{"formula": "vacuum-separated ZrO2 (111) slab containing 5 cation planes and constructed from the non-centrosymmetric orthorhombic structure (space group Pca2_1)", "case": "polar axis c, with 1 × (O²⁻ added on the positive face and O²⁻ taken off on the negative face) per 46 Å² cell", "xc": "r2SCAN+rVV10", "remark": "not checked against measurements", "film-center polar displacement along the bulk polar direction divided by the bulk polar displacement [%]": 185, "magnitude of the in-plane cation–anion polar displacement at the film center [Å]": 0.430, "polar displacement Δz (cation minus anion) in the central layers of the slab, toward the positive surface [Å]": 0.321}
{"formula": "vacuum-separated HfO2 (001) slab containing 3 cation planes and constructed from the non-centrosymmetric orthorhombic structure (space group Pca2_1)", "case": "c as the polar axis, 1×2 slab, 1 O²⁻ removed from the negative side and placed on the positive side in each 52 Å² cell", "xc": "r2SCAN+rVV10", "remark": "not checked against measurements; it may have no barrier to the lower form; only metastable", "film-center polar displacement along the bulk polar direction divided by the bulk polar displacement [%]": 112, "magnitude of the in-plane cation–anion polar displacement at the film center [Å]": 0.115, "polar displacement Δz (cation minus anion) in the central layers of the slab, toward the positive surface [Å]": 0.321}
{"formula": "a free-standing (100) film of 6 cation layers cut from polar orthorhombic (Pca21) Hf0.5Zr0.5O2", "case": "polar axis c, Hf and Zr in alternate planes, with 2 × (O added as a peroxide) on each face per 26 Å² cell", "xc": "r2SCAN+rVV10", "remark": "not checked against measurements", "film-center polar displacement along the bulk polar direction divided by the bulk polar displacement [%]": 88, "magnitude of the in-plane cation–anion polar displacement at the film center [Å]": 0.254, "polar displacement Δz (cation minus anion) in the central layers of the slab, toward the positive surface [Å]": 0.006}
{"formula": "(0001)-cut slab of B4 (wurtzite, P63mc) AlN with 10 cationic layers and vacuum on both sides", "case": "2×2 slab model with a 33 Å² cross section, F⁻/H⁺ added to the positive/negative side, 3 per side", "xc": "r2SCAN+rVV10", "remark": "not checked against measurements", "film-center polar displacement along the bulk polar direction divided by the bulk polar displacement [%]": 104, "magnitude of the in-plane cation–anion polar displacement at the film center [Å]": 0.000, "polar displacement Δz (cation minus anion) in the central layers of the slab, toward the positive surface [Å]": 0.613}
{"formula": "(11-20)-cut slab of B4 (wurtzite, P63mc) ZnO with 10 cationic layers and vacuum on both sides", "case": "substitutional NH on O sites, 1 per side per 29 Å² cell", "xc": "r2SCAN+rVV10", "remark": "not checked against measurements", "film-center polar displacement along the bulk polar direction divided by the bulk polar displacement [%]": 100, "magnitude of the in-plane cation–anion polar displacement at the film center [Å]": 0.623, "magnitude of the cation off-centring relative to the anions, perpendicular to the surface, at the centre of the film [Å]": 0.001}